When Al on B's site next to O on N's site in h-BN [P63/mmc] (at the measured lattice, charge 0, spin 1/2, about Cs symmetry, nucleus: N with 3 B at 1.45 to 1.51 Å and 1 Al at 2.26 Å, 1.51 Å from the atom with the most spin) is calculated with r2SCAN on HSE06 geometries (remark: in a test radical the isotropic part was over 25% off the all-electron value), the ¹⁴N isotropic hyperfine coupling constant is 34.5 MHz and the ¹⁴N dipolar HFCC A$_{dip}$ (A∥ = A$_{iso}$ + 2A_dip) is 4.50 MHz. When the reaction OH(surface) + HCl(g) → Cl(surface) + H2O(g) on hydroxylated monoclinic ZrO$_{2}$(001) surface bearing 7.5 bridging OH/nm², after 3.7 OH/nm² were substituted by Cl (1.07 nm² cell) is calculated with r2SCAN+rVV10 (remark: not checked against measurements), the mean energy of reaction for building up this coverage from zero is -0.01 eV and the mean reaction energy between 1.9 nm⁻² and this coverage is -0.01 eV. When the reaction SiH3Cl* → SiH2Cl* + H* on Si-terminated tetragonal MoSi2(112) precovered with 1.8 C6H6 per nm² (1.65 nm² cell) is calculated with harmonic transition-state theory on r2SCAN+rVV10//rev-vdW-DF2 (remark: the same calculation in rev-vdW-DF2 missed its lab check on clean surfaces' barriers; an adsorbed state may be short-lived; DFT didn't follow the whole path), the log10 of the reverse rate constant in s⁻¹ at 300 °C, per site at unit coverages is 3.1. When interstitially incorporated Mo in amorphous Al$_{3}$O$_{3}$N (mean over cells' lowest sites) is calculated with HSE06 on r2SCAN geometries (remark: not checked against measurements; a learned potential made the glass), the ε(4+/3+) − E$_{v}$ is 1.62 eV, the ε(3+/2+) − E$_{v}$ is 1.62 eV, the ε(2+/+) − E$_{v}$ is 2.83 eV and the ε(+/0) − E$_{v}$ is 3.42 eV.